r²SCAN predicts that IrTe2 (space group C2/m) has a width of the hyperbolic energy window of 0.00 eV, a CIELAB chroma of 3, a CIE L* of 78, a CIELAB red–green component of -3, a b* color value (+ yellow, − blue) of 1 and a lowest of the three principal plasma energies of 1.16 eV. r²SCAN+rVV10 gives AgCuZnAlSe4 (space group P3m1) a width of the hyperbolic energy window of 0.30 eV, a CIELAB chroma of 7, a CIE L* of 52, a CIELAB red–green component of 1, a b* color value (+ yellow, − blue) of -7 and a lowest of the three principal plasma energies of 0.11 eV. r²SCAN predicts that Pb2Sn2Sb2Te (space group R-3m) has a width of the hyperbolic energy window of 0.00 eV, a CIELAB chroma of 1, a CIE L* of 91, a CIELAB red–green component of -1, a b* color value (+ yellow, − blue) of -1 and a lowest of the three principal plasma energies of 1.99 eV. r²SCAN+rVV10 predicts that LaSb9As (space group P4/nmm) has a width of the hyperbolic energy window of 0.00 eV, a CIELAB chroma of 3, a CIE L* of 96, a CIELAB red–green component of -1, a b* color value (+ yellow, − blue) of 2 and a lowest of the three principal plasma energies of 4.91 eV. r²SCAN gives TaSe2 (space group C2/m) a width of the hyperbolic energy window of 0.06 eV, a CIELAB chroma of 19, a CIE L* of 71, a CIELAB red–green component of -5, a b* color value (+ yellow, − blue) of 18 and a lowest of the three principal plasma energies of 1.44 eV. r²SCAN predicts that MgCuGa2 (space group P42/mnm) has a width of the hyperbolic energy window of 0.00 eV, a CIELAB chroma of 2, a CIE L* of 89, a CIELAB red–green component of 1, a b* color value (+ yellow, − blue) of -2 and a lowest of the three principal plasma energies of 6.15 eV. r²SCAN gives Si2Te3 (space group P63/mmc) a width of the hyperbolic energy window of 0.38 eV, a CIELAB chroma of 3, a CIE L* of 75, a CIELAB red–green component of -1, a b* color value (+ yellow, − blue) of -3 and a lowest of the three principal plasma energies of 1.80 eV. r²SCAN predicts that Ag2CdGeO4 (space group I-4) has a width of the hyperbolic energy window of 0.00 eV, a CIELAB chroma of 1, a CIE L* of 48, a CIELAB red–green component of 0.00, a b* color value (+ yellow, − blue) of -1 and a flat-surface absorptance averaged over the solar spectrum of 83 %. r²SCAN gives La2Ni2In (space group P4/mbm) a width of the hyperbolic energy window of 0.00 eV, a CIELAB chroma of 1, a CIE L* of 80, a CIELAB red–green component of 1, a b* color value (+ yellow, − blue) of 1 and a lowest of the three principal plasma energies of 3.36 eV. r²SCAN+rVV10 predicts that SnSbAs (space group P4/nmm) has a width of the hyperbolic energy window of 0.00 eV, a CIELAB chroma of 1, a CIE L* of 93, a CIELAB red–green component of -1, a b* color value (+ yellow, − blue) of -1 and a lowest of the three principal plasma energies of 6.50 eV. r²SCAN gives BaNd3CuTe4 (space group R3m) a width of the hyperbolic energy window of 0.00 eV, a CIELAB chroma of 2, a CIE L* of 59, a CIELAB red–green component of 0.00, a b* color value (+ yellow, − blue) of 2 and a lowest of the three principal plasma energies of 3.21 eV. r²SCAN predicts that TaVRe2 (space group Fm-3m) has a width of the hyperbolic energy window of 0.00 eV, a CIELAB chroma of 1, a CIE L* of 78, a CIELAB red–green component of 1, a b* color value (+ yellow, − blue) of 0.0 and a lowest of the three principal plasma energies of 3.79 eV. r²SCAN+rVV10 gives PbLuMn2Te8 (space group P3m1) a width of the hyperbolic energy window of 0.00 eV, a CIELAB chroma of 4, a CIE L* of 75, a CIELAB red–green component of 2, a b* color value (+ yellow, − blue) of -4 and a lowest of the three principal plasma energies of 0.25 eV. r²SCAN+rVV10 gives GaAl2 (space group P4/nmm) a width of the hyperbolic energy window of 0.00 eV, a CIELAB chroma of 0.0, a CIE L* of 97, a CIELAB red–green component of 0.00, a b* color value (+ yellow, − blue) of 0.0 and a lowest of the three principal plasma energies of 11.35 eV. r²SCAN gives Ta3SiN4 (space group Pm-3m) a width of the hyperbolic energy window of 0.00 eV, a CIELAB chroma of 6, a CIE L* of 87, a CIELAB red–green component of 1, a b* color value (+ yellow, − blue) of 6 and a lowest of the three principal plasma energies of 8.97 eV. r²SCAN predicts that Li3SrNiBi5 (space group C2/m) has a width of the hyperbolic energy window of 0.77 eV, a CIELAB chroma of 10, a CIE L* of 84, a CIELAB red–green component of -2, a b* color value (+ yellow, − blue) of 10 and a lowest of the three principal plasma energies of 1.32 eV.